crystal	case	functional	remark	initial-state contribution to the mean oxygen 1s binding-energy shift from the same atoms in the absence of the defect [eV]
amorphous ternary oxide containing gallium and zinc in a mole ratio of 1 to 5	11 non-hydroxyl O atoms (those within 4 Å of the defect) at interstitial H (charge +1; as a hydroxyl; nearest metals Zn at 2.3 Å, Zn at 2.3 Å, Zn at 2.5 Å, Zn at 2.6 Å and Zn at 2.6 Å)	DFT-r2SCAN	not checked against measurements; a learned potential made the glass; without the cell's charged background, about 0.2 eV higher per unit of positive charge	0.12